Calculated properties

| crystal | space group | case | theory | result |
|---|---|---|---|---|
| VIr2Al8 | Immm | - | DFT-r2SCAN | G-modulus 102 GPa; Young modulus 251 GPa; Poisson ratio (ν) 0.22; density ρ 6.58 g cm⁻³; modulus of hydrostatic compression 151 GPa; universal anisotropy index A^U 0.11 |
| Na3Lu(CO3)3 | Ama2 | - | r²SCAN shifted to the HSE06 gap | threshold energy for direct absorption of 1 per micrometer 7.40 eV; computed absorption edge offset above Eg 0.47 eV; threshold energy for direct absorption of 10 per micrometer 7.89 eV; optical absorption coefficient for vertical transitions at a wavelength of 589 nm 0.00 per μm; maximum theoretical PV efficiency for a 0.5-micrometer-thick absorber (direct absorption only) 0.0 % |
| Cu8Zn2Ga | Immm | - | DFT-r2SCAN | L* (CIELAB colour) 89; CIELAB a* 2; yellowness (b*) 19; chroma (C*ab) 19 |
| Y2Ag5Zn5 | Pmmm | - | DFT-r2SCAN | imaginary part of the dielectric constant due to interband transitions at 0.5 eV 113; imaginary part of the dielectric constant due to interband transitions at 0.75 eV 46; imaginary part of the dielectric constant due to interband transitions at 1 eV 25; imaginary part of the dielectric constant due to interband transitions at 1.25 eV 17; imaginary part of the dielectric constant due to interband transitions at 1.5 eV 16; imaginary part of the dielectric constant due to interband transitions at 2 eV 8.5 |
| ZrNi4Ir | F-43m | recoil-free γ-ray resonance absorption by iridium-193 | DFT-r2SCAN | Ir isomer shift δ (vs. Ir metal) 0.40 mm/s; Mössbauer quadrupole splitting of iridium 0.00 mm/s |
| La2Ir4Ge3P | P-4m2 | - | DFT-r2SCAN | bandgap calculated with spin–orbit coupling (SOC) 0.00 eV |
| MoSe4Cl | P-1 | - | r²SCAN+rVV10 | computed direct gap Eg^dir 1.61 eV |
| Li2MgZnCl6 | R3 | - | r²SCAN shifted to the HSE06 gap | refractive index extrapolated to infinite wavelength 1.77; optical permittivity ε_opt 3.15; 589 nm refractive index 1.80; birefringence Δn at long wavelengths 0.000; birefringence at 589 nm 0.001; Abbe number 44 |